Simulation summary

gaseous BH3(OH2), name: aquatrihydridoboron
functional: binary-encounter-Bethe (BEB) theory on Hartree-Fock orbitals with an ωB97M-V threshold
remark: not checked against measurements
total electron ionization cross section at 100 eV: 5.40 Å²
total electron ionization cross section at 200 eV: 4.29 Å²
total electron ionization cross section at 500 eV: 2.53 Å²
total electron ionization cross section at 1000 eV: 1.54 Å²